Simulation summary

Th2SiGeSe2 in Immm, No. 71 | r²SCAN (remark: doubtful: the cell and its end members may not have kept one structure) | mixing energy relative to ThSiSe and ThGeSe in the I4/mmm structure: 2.630 meV/atom
Th4Si3GeSe4 in C2/m, No. 12 | GGA-PBEsol (remark: doubtful: the cell and its end members may not have kept one structure) | mixing energy relative to ThSiSe and ThGeSe in the I4/mmm structure: 1.738 meV/atom